Calculated properties

formula & symmetry & system & theory & result \\
\hline
Y4Pt2BrCl & P4/mmm & - & PBEsol & theoretical band gap 0.0 eV \\
Ba2Sr2HfZr3O12 & P21, no. 4 & O-site vacancy & the study of a defect (r²SCAN, against HSE06's band edges) & energy to form one oxygen vacancy in the most reducing (O-poor) limit, with the Fermi level at the centre of the band gap -2.02 eV \\
ZnAu2SiTe4 & P-4, no. 81 & H interstitial & the study of a defect (r²SCAN, against HSE06's band edges) & ΔHf of the defect at EF = E_VBM + Eg/2 in its most favorable growth limit 1.40 eV \\
BaSrAlNbO6 & F-43m, no. 216 & - & r2SCAN & mass density 5.97 g/cm^3; decomposition energy (negative if stable) 15 meV per atom; cohesive energy per atom 6.34 eV/atom \\
Zr6AuBi2 & P-62m, no. 189 & - & r²SCAN+rVV10 & formation enthalpy -0.5 eV/atom \\
KNiCr4S8 & C2/m, no. 12 & (20-1) face & RPBE & *OH adsorption energy ΔE from RPBE 0.23 eV \\
SmMgSi & I4/mmm, no. 139 & - & r2SCAN & formation enthalpy -0.6 eV/atom \\
K2PbO2 & P-1, no. 2 & (01-1) face & r2SCAN & surface energy per unit area 0.1 J/m^2 \\
rhombohedral NdAlO3 & - & (12-32) face & r2SCAN & surface energy per unit area 1.7 J/m^2 \\
AlV2Se4 & P-1, no. 2 & - & r²SCAN+rVV10 & bulk elastic modulus 74 GPa \\
CdZr4N3 & P63/mmc & - & r2SCAN & modulus of elasticity in shear 91 GPa; Young's modulus (Y) 233 GPa \\
TaTe2 & C2/m, no. 12 & - & r²SCAN+D4 & bulk elastic modulus 44 GPa \\